First-principles data

crystal  system  functional  remark  result
freestanding (100)-oriented ZrO2 thin film 6 cation layers thick, cut from the ferroelectric orthorhombic Pca2_1 phase  polar axis along c, each face with 1 × (2 N substituted for 3 O) per 26 Å² surface cell  r2SCAN+rVV10  not checked against measurements  polar displacement in the film's middle as a share of the bulk's (along the bulk's direction) 82 %; polar displacement of the cations relative to the anions in the film's middle (in-plane magnitude) 0.239 Å
a free-standing (101) film of 8 cation layers cut from polar orthorhombic (Pca21) Hf0.5Zr0.5O2  polar axis c, Hf and Zr in alternate planes, with 2 × (O replaced by 2 F) on each face per 37 Å² cell  r2SCAN+rVV10  not checked against measurements; it may have no barrier to the lower form; only metastable  polar displacement in the film's middle as a share of the bulk's (along the bulk's direction) 44 %; polar displacement of the cations relative to the anions in the film's middle (in-plane magnitude) 0.135 Å; polar displacement of the cations relative to the anions in the film's middle (toward the positive face) 0.045 Å